{"compound": "CaMgO2", "space_group": "Pnma", "system": "CB electrons", "method": "HSE06 + spin-orbit coupling", "(S²σ/τ)_max at T = 600 K subject to abs(S) ≥ 100 μV/K [×10¹⁰ W/(m K² s)]": 7.7}
{"compound": "B6BaF2O24Si3Y6", "space_group": "P3m1", "system": "positive charge carriers (holes)", "method": "HSE06 + spin-orbit coupling", "remark": "The holes are so heavy that they may hop rather than move in bands, which the calculation assumes", "maximum PF/τ at 600 K [×10¹⁰ W/(m K² s)]": 10, "maximum PF/τ at 900 K [×10¹⁰ W/(m K² s)]": 10}
{"compound": "BiCa4SSb", "space_group": "I4mm", "system": "CB electrons", "method": "HSE06 + spin-orbit coupling", "maximum PF/τ at 300 K [×10¹⁰ W/(m K² s)]": 7.9, "maximum PF/τ at 600 K [×10¹⁰ W/(m K² s)]": 23, "maximum PF/τ at 900 K [×10¹⁰ W/(m K² s)]": 40}
{"compound": "CsH2O2P", "space_group": "Pnma", "system": "positive charge carriers (holes)", "method": "r²SCAN + spin-orbit coupling", "remark": "The holes are so heavy that they may hop rather than move in bands, which the calculation assumes", "maximum PF/τ at 600 K [×10¹⁰ W/(m K² s)]": 13, "maximum PF/τ at 900 K [×10¹⁰ W/(m K² s)]": 12}
{"compound": "O6Pb4Ti", "space_group": "Cc", "system": "CB electrons", "method": "HSE06 + spin-orbit coupling", "maximum PF/τ at 900 K [×10¹⁰ W/(m K² s)]": 19}
{"compound": "YAM (Al2O9Y4)", "system": "positive charge carriers (holes)", "method": "r²SCAN + spin-orbit coupling", "remark": "The holes are so heavy that they may hop rather than move in bands, which the calculation assumes", "maximum PF/τ at 300 K [×10¹⁰ W/(m K² s)]": 8.6, "maximum PF/τ at 600 K [×10¹⁰ W/(m K² s)]": 9.1, "maximum PF/τ at 900 K [×10¹⁰ W/(m K² s)]": 8.6}
{"compound": "perovskite CeO3Sr", "system": "positive charge carriers (holes)", "method": "r²SCAN + spin-orbit coupling", "maximum PF/τ at 900 K [×10¹⁰ W/(m K² s)]": 35}
{"compound": "AuCdRbS2", "space_group": "Pcca", "system": "positive charge carriers (holes)", "method": "HSE06 + spin-orbit coupling", "maximum PF/τ at 600 K [×10¹⁰ W/(m K² s)]": 13}